Simulation summary

We ran r2SCAN+rVV10 on Ca₃ZnGe₂ in Pnma and found that its magnetization M is 0.00 μB/atom.
When the (001) surface of Sm2Ir2Cd in Immm is calculated with DFT-r2SCAN, the E_vac − E_F is 2.52 eV.